Computed values

- hydroxyl-terminated alpha-Al₂O₃(11̄02) with 4.1 terminal and 4.1 bridging OH groups per square nanometer, surface Al atom (bonded to 5 O, and to Cl of the adsorbate; 1.7 Å below the adsorbate-free surface's top heavy atom; one of 2 alike) beside the adsorbed product of the step O-H* + HfCl4 → O-HfCl3* + HCl, coverage 0.82 × 10¹⁴ cm⁻²: HSE06 ΔSCF on r2SCAN+rVV10 geometries (remark: its lab check passed, but had no case like this; the product may have lower forms) core-level Al 2p3/2 binding-energy shift (relative to the substrate's own line) 0.18 eV